{"compound": "the reaction HCHO* → CH2* + O* on Al/Ru-terminated RuAl(110)", "method": "r2SCAN+rVV10//rev-vdW-DF2", "remark": "not checked against measurements; the slab's lower magnetic state isn't used", "energy of reaction with all species adsorbed separately [eV]": -0.87}
{"compound": "cleavage of the Si–Si bond in the Si cluster model SiH(SiH3)2-SiH3 by aqueous HF2⁻", "system": "cluster-continuum, 1 added explicit waters, etchant at 1 M, addition–elimination via an adduct", "method": "DLPNO-CCSD(T)/CBS//B3LYP-D4 plus ωB97M-V/SMD solvation", "remark": "this method missed its lab check; the change with temperature is unreliable; rough, as its top isn't a saddle; with so few waters the barrier may be far off", "decadic logarithm of the Eyring–Polanyi rate per bond in s⁻¹ at 80 °C with etchant at 1 mol dm⁻³": -7.0}
{"compound": "zircon-type hafnium silicate", "system": "cobalt replacing hafnium, overall spin moment 3 μB when the defect charge is -2, 2 μB when it is -3", "method": "HISS", "ΔQ in the one-dimensional configuration coordinate diagram (-2/-3) [amu^½ Å]": 2.57, "largest shift in atomic position between the relaxed -2 and -3 charge states [Å]": 0.25}
{"compound": "reconstructed a-Si3N4 surface with NH2 and NH groups, further modified with 6.9 HF per nm²", "system": "recoil ejection of SiF2(NH2)(NH3) from the surface, kick along the outward normal to the group fragment of 1 Si, 2 F, 2 N and 5 H as a whole, which has 1 Si-N bond to the surface and whose Si lies 1.24 Å below the highest atom, 1.16 nm² cell at 0 K, one trajectory after a recoil of 7.98 eV", "method": "r2SCAN molecular dynamics", "remark": "may be off, as the trajectory didn't conserve energy well; a learned potential made the glass", "potential energy change at 379.7 fs [eV]": 3.59}
{"compound": "bare GaP(110)", "system": "reaction As(CH3)3(g) → As(CH3)2* + CH3* (dissociative adsorption; As(CH3)2 goes to the P atom and CH3 to the Ga atom) at two bonded surface atoms (bare Ga and bare P), computational cell spanning 1.25 nm^2", "method": "r2SCAN+rVV10", "remark": "not checked against measurements", "E_ads before reaction (negative = bound) [eV]": -1.28, "E(product) − E(separated reactants) [eV]": -1.26}
{"compound": "Ni-Al compound Ni2Al3", "space_group": "P-3m1, trigonal", "system": "I at a vacancy trap on the Ni sublattice, I with 4 Ni and 5 Al neighbors, one Al leaving its site to form the antisite Al_Ni, incl. vacancy formation, μ_I from HI consumed and H2 released, μ_Ni from pure Ni", "method": "r2SCAN+rVV10 on rescaled r2SCAN geometries", "remark": "not checked against measurements", "dissolution energy neglecting zero-point vibrations [eV]": 5.05, "solution energy including r2SCAN zero-point energy [eV]": 5.07}
{"compound": "the aqueous cleavage of the Si-O bond of Si(OH)F2-OSi(OH)3 (a cluster model of SiO2) by F⁻ with NH4⁺", "system": "3 further explicit waters, etchant at 1 mol/L, its parts already together, associative path", "method": "ωB97M-V/C-PCM//B3LYP-D4", "remark": "this method missed its lab check", "Gibbs free energy barrier at 25 °C (largest rise from the reactants or any preceding minimum) [kJ/mol]": 74.4, "log10 k (Eyring, per bond, k in s⁻¹, 25 °C, 1 M preassociated etchant)": -0.2}
{"compound": "an O vacancy near the interface of amorphous Al2O3 on SnO(001)", "system": "1.5 Å into the amorphous Al2O3 from interface 2, at a site bonded to 3 Al", "method": "HSE06+D3(BJ)", "remark": "one site in one model; one charge is only metastable; a lower structure may be missing; this method missed its lab check; includes rebonding", "ΔQ = (Σ mi ΔR_i²)^½ between charge states +2 and 0 [amu^½ Å]": 8.1}
{"compound": "OH-terminated amorphous InGaZnO4 (6.9 OH nm⁻²)", "system": "band of the O-H stretch of OH bonded to Ga (one mode per cell) at the reacting site before the step O-H* + O-AlMe2* → (O)2AlMe* + CH4 (earlier: AlMe3 monomer binds at O-H and loses Me as CH4), slab model with a cell area of 1.2 nm²", "method": "rev-vdW-DF2", "remark": "one small patch, and a learned potential made the glass", "mean length of the bonds involved in the stretch [Å]": 0.973}
{"compound": "bare GaN(10-10)", "system": "ordered monolayer of the phosphonic acid C6H7O3P (R-PO(OH)2 → RPO3H* + H*, R = phenyl, H* on a surface anion), 3.04 molecules per nm², 1 per cell", "method": "optB88-vdW on rev-vdW-DF2 geometries", "remark": "not checked against measurements; protons moved, so the layer isn't quite the equation's product", "SAM formation energy per molecule vs the unfunctionalized surface and gas-phase precursor (negative if exothermic) [eV]": -5.66}
{"compound": "O-substituted 3C-SiC (F-43m, 1.56% of the Si sublattice, dopant concentration 7.6×10²⁰ cm⁻³)", "system": "ordered neutral dopants, lattice constants fixed at pristine r2SCAN values, dopant site symmetry mm2, SOC neglected", "method": "TASK on r2SCAN geometries", "remark": "not checked against measurements", "ΔE_VBM (doped minus undoped, host cores aligned) [eV]": 0.022, "VBM spectral weight [%]": 88, "O contribution to the valence band maximum [%]": 3.6, "valence-band-edge spin splitting ΔEv (minority − majority) [eV]": 0.037, "conduction-band shift ΔEc relative to the undoped crystal, aligned at the host cores [eV]": 0.099, "band-unfolding weight of the CBM state [%]": 95}
{"compound": "W", "space_group": "Im-3m", "system": "randomly placed Sn atoms on W sites, 3.0 per 100 lattice sites", "method": "DFT-PBEsol", "electronic density of states at the Fermi energy, N(EF) [states/(eV atom)]": 0.43}
{"compound": "rhodium aluminide (RhAl)", "space_group": "Pm-3m, cubic", "system": "randomly distributed substitutional W on Rh sites, c = 11.8/100 per lattice site, or 24% relative to Rh sites only", "method": "LDA on PBEsol geometries", "electronic density of states at the Fermi energy, N(EF) [states/(eV atom)]": 0.36}
{"compound": "one Cl atom on isolated single-layer h-BN with a tetravacancy of one N and its three neighbours, functionalized with 6 H atoms, one on each rim atom", "system": "permeation TS", "method": "r2SCAN+rVV10", "ΔE_def of the membrane [eV]": 0.65, "total spin magnetic moment [Bohr magnetons]": 1}
{"compound": "Ga2O3 (amorphous)", "system": "Ga atom (bonded to 4 O at 1.83 to 1.92 Å) (the higher in coupling of 2 such), defect-free, melt-quenched sample 6", "method": "HSE06 on r2SCAN geometries", "remark": "such values missed their lab check; a learned potential made the glass", "C_Q(⁷¹Ga) [MHz]": 33.4}
{"compound": "surface step AlH(dmap)* → AlH* + dmap* on the Ni(111) surface", "system": "dmap: 1-dimethylamino-2-propoxide", "method": "optB88-vdW//rev-vdW-DF2", "remark": "this method puts whole depositions too far uphill", "energy of reaction with all species adsorbed separately [eV]": -0.27}